Computed values

reaction Ru(dmbd)(CO)3* → Ru(CH3C(CH)C(CH2)CH3)(CO)3* + H* on Ru(0001) precovered with 3.8 NH per nm², 1.59 nm² cell, dmbd: 2,3-dimethylbutadiene
functional: RPBE//rev-vdW-DF2
remark: DFT didn't follow the whole path
activation energy from the adsorbed reactant: 0.79 eV
TS energy vs. gas-phase reactant: 0.71 eV
difference in gas-referenced transition-state energy between the covered and clean surfaces (covered − clean): 1.06 eV

elementary step *CH₂NH → *CHNH + *H over Sc/Si-terminated ScSi(010) (lattice parameters ordered c < a < b)
functional: RPBE//rev-vdW-DF2
activation energy from the adsorbed reactant: 0.79 eV
TS energy vs. gas-phase reactant: -0.36 eV

reaction Mo(CH2CHCH2)Cp(CO)2* → Mo(CH2CHCH2)Cp(CO)* + CO* on Mo(321)
functional: r²SCAN+rVV10//rev-vdW-DF2
remark: the same calculation in rev-vdW-DF2 missed its lab check; the barrier may be far too high, as the path may not begin at the reactant's lowest pose
activation energy from the adsorbed reactant: 1.64 eV
TS energy vs. gas-phase reactant: -4.72 eV

reaction AlH3(N(CH3)3)* → AlH3* + N(CH3)3* on Al-terminated θ-CuAl2(001) precovered with 21.9 Cu per nm², A = 1.46 nm²
functional: optB88-vdW//rev-vdW-DF2
remark: the same calculation in rev-vdW-DF2 missed its lab check on clean surfaces' barriers; the surface itself rearranges; the layer rearranges into a lower form than its reference; an adsorbed state may be short-lived; it may split as it lands; the layer has a lower arrangement that the search missed; the barrier may be far too high, as the path may not begin at the reactant's lowest pose; counts from the reactant's rearranged layer; the top may be too high, as its layer is in a higher form than the reactant's; the layer is metastable
activation energy from the adsorbed reactant: 1.46 eV

F atom transfer from adsorbed SiF₂ to the Si-terminated Mo₅Si₃(110) surface, leaving SiF*
functional: rev-vdW-DF2
remark: this method missed its lab check
activation energy from the adsorbed reactant: 0.93 eV
TS energy vs. gas-phase reactant: -1.29 eV

reaction HCl* → Cl* + H* on Si-terminated CoSi2(111) precovered with 16.1 Si per nm², A = 1.12 nm²
functional: r²SCAN+rVV10//rev-vdW-DF2
remark: the same calculation in rev-vdW-DF2 missed its lab check on clean surfaces' barriers
activation energy from the adsorbed reactant: 0.24 eV
Ea,rev (from separately adsorbed products): 1.96 eV
TS energy vs. gas-phase reactant: 0.04 eV
difference in gas-referenced transition-state energy between the covered and clean surfaces (covered − clean): 0.04 eV

NH(a) → H(a) + N(a) on the Rh(111) surface with a preadsorbed NH layer of areal density 6.0 nm⁻², A = 1.01 nm²
functional: RPBE//rev-vdW-DF2
remark: the layer rearranges into a higher form than its reference, and a lower one may exist
activation energy from the adsorbed reactant: 1.18 eV
Ea,rev (from separately adsorbed products): 1.07 eV
difference in gas-referenced transition-state energy between the covered and clean surfaces (covered − clean): 0.69 eV

reaction Ru(acac)2(CO)2* → Ru(acac)2(CO)* + CO* on Al-terminated RuAl(100) precovered with 1.9 acac per nm², 1.61 nm² cell, acac: acetylacetonate
functional: rev-vdW-DF2
remark: this method missed its lab check on clean surfaces' barriers; the barrier may be too high, as the path starts above the reactants' lowest state; the saddle has no imaginary mode on a rigid slab
activation energy from the adsorbed reactant: 1.45 eV